First-principles data

compound; case; theory; shortest bond from adsorbate Al to surface Ru [Å]; shortest bond from adsorbate H to surface Ru [Å]; Al-N bond length within the adsorbate [Å]; longest C-N bond length within the adsorbate [Å]; Al-C bond length within the adsorbate [Å]; C-C bond length within the adsorbate [Å]
AlH(Me-amd) adsorbed on Ru(0001); Me-amd: N,N'-dimethylacetamidinate; rev-vdW-DF2; 2.48; 1.70; 1.93; 1.45; 2.34; 1.49